CuS2 in Pa-3, cubic, r2SCAN-relaxed structure by HSE => mean Fermi velocity 6.22 ×10⁵ m/s
SiO2 on the polar planes of SiC (4H polytype), C atom (bonded to 4 Si at 1.86 to 1.90 Å; 3.1 Å from the defect's centre; 6.4 Å into the 4H-SiC from the interface at the Si face (0001) of 4H-SiC) at Si on C's site (charge 0; 6.4 Å into the 4H-SiC from the interface at the Si face (0001) of 4H-SiC) in a stack by r²SCAN ΔSCF on HSE06 geometries (remark: atoms' shifts narrowly missed their lab check; one small model of the interface) => core-level C 1s binding-energy shift (relative to the mean line inside the 4H-SiC without the defect) -0.03 eV
gas-phase reaction BiBr → Bi + Br by ωB97M(2)//PBE0-D3(BJ) (remark: not checked against measurements; spin-orbit coupling is treated only roughly) => bond dissociation enthalpy at 298 K 247.7 kJ/mol
gaseous Ru(allyl)(CO)3, name: (allyl)tricarbonylruthenium by binary-encounter-Bethe (BEB) theory on Hartree-Fock orbitals with an ωB97M-V threshold (remark: not checked against measurements; Hartree-Fock's electronic state may differ from DFT's) => total electron-impact ionization cross section at 8 eV 0.0735 Å², total electron-impact ionization cross section at 10 eV 0.352 Å², total electron-impact ionization cross section at 12 eV 1.07 Å², total electron-impact ionization cross section at 15 eV 2.55 Å², total electron-impact ionization cross section at 20 eV 5.77 Å², total electron-impact ionization cross section at 30 eV 11.9 Å²